Simulation summary

Crystal & Symmetry & Method & Remark & Enthalpy of mixing ΔH_mix from the Cmcm end members SrBiCuS₂Se and SrBiCuS₂Te [meV per atom] \\
\hline
Sr2Bi2Cu2S4TeSe & Amm2 & MN15 & doubtful: it includes the strain energy of another functional's geometry & 5.026 \\